Computed values

Calculations on an isolated sheet of ZrWS4 with r2SCAN yield a density of states within about 0.4 eV of the Fermi energy of 0.510 states/eV per atom.
With GFN1-xTB (tight binding), we obtain for Si2CGe (P3m1) a density of states within about 0.4 eV of the Fermi energy of 0.108 states/eV per atom.
With LAK, we obtain for Li (R-3m) a density of states within about 0.4 eV of the Fermi energy of 0.422 states/eV per atom.
Calculations on CaIn2Si2 (P4mm) with PBEsol yield a density of states within about 0.4 eV of the Fermi energy of 0.191 states/eV per atom.
With PBE, we obtain for substitutional Ag on the Cu site (3-fold site) in hexagonal CuS (Ag doping level: 16.7%) a density of states within about 0.4 eV of the Fermi energy of 0.327 states/eV per atom.
With r2SCAN+rVV10, we obtain for NbO (Pm-3m) a density of states within about 0.4 eV of the Fermi energy of 0.351 states/eV per atom.
With PBEsol, we obtain for TaWMo2Ge4Si4 (Imm2) a density of states within about 0.4 eV of the Fermi energy of 0.298 states/eV per atom.
Calculations on substitutional Y on the Hf site (site 1 of 2) in D024 HfPt3 (P63/mmc) (on 1 of 8 sublattice sites) with PBEsol yield a density of states within about 0.4 eV of the Fermi energy of 0.346 states/eV per atom.
With PBEsol, we obtain for HfTiV2O8 (P1) a density of states within about 0.4 eV of the Fermi energy of 0.400 states/eV per atom, a spin polarisation in the vicinity of the Fermi level of 94.84 %, a highest spin magnetic moment among all atomic sites of 1.065 μB and a mixing energy relative to HfVO4 and TiVO4 in the Pc structure of 18.39 meV per atom.
With PBE+D3, we obtain for substitutional Hg on the Al site (site 1 of 2) in Li9Al4 (P-1) (on 1 of 8 sublattice sites) a density of states within about 0.4 eV of the Fermi energy of 0.282 states/eV per atom.
With LDA, we obtain for substitutional Au on the Ni site in MnP-type NiSi (Pnma) (Au doping level: 25%) a density of states within about 0.4 eV of the Fermi energy of 0.370 states/eV per atom.
Calculations on substitutional Ni on the Cu site in stannite Cu2MnSnS4 (on 1 of 8 sublattice sites) with PBEsol yield a density of states within about 0.4 eV of the Fermi energy of 0.274 states/eV per atom, a spin polarisation in the vicinity of the Fermi level of 30.78 %, a cell spin magnetic moment of 17.78 μB and a highest spin magnetic moment among all atomic sites of 3.655 μB.
With PBEsol, we obtain for Bi substituting for Re in a sheet of MoReS4 (under +1.6% of biaxial strain in its plane, 25% Bi) a density of states within about 0.4 eV of the Fermi energy of 0.174 states/eV per atom.
With PBEsol, we obtain for neutral antisite Ag on the Y sublattice in YAu4Ag (F-43m) (simulation box of 24 atoms) a density of states within about 0.4 eV of the Fermi energy of 0.415 states/eV per atom.
Calculations on substitutional Ag on the Re site in Re2C (P63/mmc) (Ag doping level: 6.25%) with PBEsol yield a density of states within about 0.4 eV of the Fermi energy of 0.363 states/eV per atom.
Calculations on KRbWCl6 (F-43m) with PBEsol yield a density of states within about 0.4 eV of the Fermi energy of 0.787 states/eV per atom, a VRH shear modulus G of 8.06 GPa, a Young's modulus (Voigt–Reuss–Hill average) of 20.69 GPa, a maximum zone-centre phonon frequency ω_max of the modelled cell of 352.6 cm-1, a Poisson's ratio (Voigt–Reuss–Hill average) of 0.284 and a polycrystalline longitudinal sound velocity of 2.679 km s⁻¹.
With LDA, we obtain for In2Ga4AsSb5 (Pm) a density of states within about 0.4 eV of the Fermi energy of 0.080 states/eV per atom.
With PBEsol, we obtain for substitutional Si on the Al site (next to 6 Al, 3 Cu and 3 Rh) in RhCu2Al2 (R3m) (Si doping level: 25%) a density of states within about 0.4 eV of the Fermi energy of 0.453 states/eV per atom.
With PBE+D3(BJ), we obtain for a neutral vacant Se site in TiMoS3Se (P3m1) (simulation box of 24 atoms) (remark: doubtful: the average over energy may be far from the value at the Fermi level itself, and can even change the other way) a density of states within about 0.4 eV of the Fermi energy of 0.262 states/eV per atom.
Calculations on substitutional Mo on the Ti site in Ti2CN (R-3m) (Mo doping level: 7.14%) with PBEsol yield a density of states within about 0.4 eV of the Fermi energy of 0.311 states/eV per atom.
With LDA, we obtain for Sb substituting for As (9-fold site) in Cu2MnNiAs2 (P21/m) (25% Sb) a density of states within about 0.4 eV of the Fermi energy of 0.569 states/eV per atom, a spin polarisation in the vicinity of the Fermi level of -11.70 %, a cell spin magnetic moment of 6.639 μB and a highest spin magnetic moment among all atomic sites of 3.198 μB.
Calculations on a neutral vacant In site (next to 6 In and 6 Ta) in ScTaInC (P-6m2) (simulation box of 32 atoms) with PBE yield a density of states within about 0.4 eV of the Fermi energy of 0.497 states/eV per atom.
With PBE, we obtain for Mn3Fe3Si2 (P-6m2) a density of states within about 0.4 eV of the Fermi energy of 1.079 states/eV per atom, a spin polarisation in the vicinity of the Fermi level of -4.48 % and a highest spin magnetic moment among all atomic sites of 1.423 μB.
With PBEsol, we obtain for substitutional Zr on the Y site in YGe3 (C2/c) (on 1 of 8 sublattice sites) a density of states within about 0.4 eV of the Fermi energy of 0.313 states/eV per atom.